DFT results

Ga5InN6 (space group P3m1); PET-OMAD-S (machine-learned potential); volume: 12 Å³ per atom